| crystal | case | method | remark | initial-state O 1s binding-energy shift (relative to its element's mean in the defect-free film) [eV] | initial-state O 1s binding-energy shift (relative to the same atom without the defect) [eV] |
|---|---|---|---|---|---|
| amorphous InGaZnO4 | O atom (neighbours Zn at 2.02 Å (which has 5 O), In at 2.22 Å (6 O), In at 2.24 Å (6 O), In at 2.32 Å (6 O); 2.56 Å from the defect) at interstitial H (charge -1; as H on metal; nearest metals Ga at 1.6 Å, In at 2.5 Å, In at 2.8 Å, In at 3.1 Å and Ga at 3.2 Å) | DFT (r2SCAN) | not checked against measurements; a learned potential made the glass; usually not the lowest form at this charge; without the cell's charged background, about 0.2 eV higher per unit of positive charge; with the core hole its sign may differ | -0.40 | -0.59 |